First-principles data

BaMg5Sn2 [Immm, No. 71], (121) face by DFT (r2SCAN) → specific surface energy 0.6 J/m²
potassium hexafluoroniobate(V) (KNbF6) [P42/mcm, No. 132], (112) face by DFT (r2SCAN) → specific surface energy 0.2 J/m²
Hf3SnO8 [P2], (010) surface by DFT (r2SCAN) → specific surface energy 1.5 J/m²
ordered Mg0.25Zn0.75Se [I-42m, No. 121], (102) face by DFT (r2SCAN) → specific surface energy 0.4 J/m²
Ni7Ir [Fm-3m, No. 225], (111) face by DFT (r2SCAN) → specific surface energy 2.1 J/m²
barium zinc oxysulfide (BaZnOS) [Cmcm, No. 63], (011) face by DFT (r2SCAN) → specific surface energy 0.6 J/m²
Ga3AlN4 [Pm], (001) surface by r²SCAN+rVV10 → specific surface energy 2.1 J/m²
PaAu3 [Fm-3m, No. 225], (110) face by DFT (r2SCAN) → specific surface energy 1.1 J/m²
AlB2-type VB2 [P6/mmm], (10-11) surface by DFT (r2SCAN) → specific surface energy 2.1 J/m²
TiW7 [P4/mmm, No. 123], (102) face by DFT (r2SCAN) → specific surface energy 3.7 J/m²
HfCuSi2 [P4/nmm, No. 129], (112) face by DFT (r2SCAN) → specific surface energy 1.8 J/m²
Mn4FeGe3 [P-31m, No. 162], (11-22) face by DFT (r2SCAN) → specific surface energy 1.3 J/m²
ZrCuGeSi [P4/nmm, No. 129], (001) face by DFT (r2SCAN) → specific surface energy 1.3 J/m²
Mg2CdSe3 [Cc, No. 9], (33-1) face by DFT (r2SCAN) → specific surface energy 0.5 J/m²
Fe2Co3 [I4/mmm], (001) surface by DFT (r2SCAN) → specific surface energy 2.8 J/m²
Co6GaGe [P4/mmm, No. 123], (112) face by DFT (r2SCAN) → specific surface energy 1.8 J/m²
VZn2 [I4/mmm, No. 139], (109) face by DFT (r2SCAN) → specific surface energy 1.7 J/m²
BaSrPb6 [R3m], (10-11) surface by DFT (r2SCAN) → specific surface energy 0.4 J/m²
Nb2Mo [I4/mmm, No. 139], (112) face by DFT (r2SCAN) → specific surface energy 2.7 J/m²
Lu5Ge3 [P63/mcm, No. 193], (11-22) face by DFT (r2SCAN) → specific surface energy 1.4 J/m²
Cu2CdIn2Se5 [Cm, No. 8], (010) face by DFT (r2SCAN) → specific surface energy 0.5 J/m²
Aurivillius-phase strontium bismuth niobium oxide [Cmc21, No. 36], (110) face by DFT (r2SCAN) → specific surface energy 0.9 J/m²
UMn6Ge6 [Immm, No. 71], (010) face by DFT (r2SCAN) → specific surface energy 1.5 J/m²
MnNi3Ge2 [P63/mmc, No. 194], (11-20) face by DFT (r2SCAN) → specific surface energy 1.4 J/m²